First-principles data

[RPBE] rhombohedral LiCl (space group R-3m, rhombohedral), with +1% equibiaxial strain applied parallel to (111): theoretical largest gap near EF = 6.654 eV, theoretical occupied-unoccupied gap = 6.654 eV [observed: unstrained LiCl (NaCl structure, Fm-3m): band gap 9.3 eV]
[HSE06] orthorhombic Li₃BS₃ (space group Pnma, orthorhombic), silicon at the boron position, 1/4 substitution (remark: doubtful): theoretical largest gap near EF = 1.999 eV